Computed values

With BEEF-vdW, we obtain for CaAs2S4 (space group R-3m) a mean electron mass of 0.29 m_e.
Calculations on Mg2CdHgZn2Te6 (space group P2) with r2SCAN yield a mean electron mass of 0.10 m_e.
With r2SCAN, we obtain for BeAg2GeS4 (space group I-4) a mean electron mass of 0.24 m_e.
With PBEsol, we obtain for BeZn4Se4Te (space group Cm) a mean electron mass of 0.12 m_e.
Calculations on Ti3Pt3Ge2Sn (space group I-4m2) with TASK (remark: doubtful) yield a mean electron mass of 0.64 m_e.
With optB88-vdW, we obtain for ZrSn2S6 (space group R-3) a mean electron mass of 0.52 m_e.
Calculations on Bi2OTe2 (space group C2/m) with HSE06+D3(BJ) yield a mean electron mass of 0.14 m_e.
With HSE06, we obtain for BaYTe2F (space group P4/mmm) a mean electron mass of 0.27 m_e.
Calculations on RbLi5O6 (space group Imm2) with r2SCAN (remark: doubtful) yield a mean electron mass of 0.98 m_e.
Calculations on LaY2O4I (space group P4/mmm) with LDA yield a mean electron mass of 0.93 m_e.
Calculations on chalcopyrite LiGaSe2 with TASK yield a mean electron mass of 0.44 m_e.
With r2SCAN, we obtain for Sr3LaY3O9 (space group R3) a mean electron mass of 0.45 m_e.
Calculations on Sr2ZnO2Cl2 (space group C2/m) with PBEsol yield a mean electron mass of 0.41 m_e.
Calculations on Ga3AlSb3As (space group Cm) with r2SCAN-L yield a mean electron mass of 0.14 m_e.
With PBEsol, we obtain for Na3LiZn2Ge2Se8 (space group P1) a mean electron mass of 0.27 m_e.
Calculations on MgZn3STe3 (space group Pmm2) with r2SCAN yield a mean electron mass of 0.17 m_e.
With LDA, we obtain for Cs4SiGeS6 (space group Cm) a mean electron mass of 1.96 m_e.
With r2SCAN, we obtain for Cu2ZnZrSe4 (space group I-42m) a mean electron mass of 0.63 m_e.
Calculations on Sc2In3AlN6 (space group C2/m) with LDA yield a mean electron mass of 0.22 m_e.
With PBEsol, we obtain for RbLaO2 (space group R-3m) a mean electron mass of 0.68 m_e.
Calculations on NaAuS (space group Cmcm) with r2SCAN (remark: doubtful: two programs disagree under PBEsol) yield a mean electron mass of 0.46 m_e.
Calculations on Mg2AgAlS4 (space group I-42m) with LDA yield a mean electron mass of 0.23 m_e.
Calculations on CsAuZnSe2 (space group Cmme) with r2SCAN+D4 yield a mean electron mass of 0.34 m_e.
With LDA, we obtain for InGa5Se6 (space group Cm) a mean electron mass of 0.15 m_e.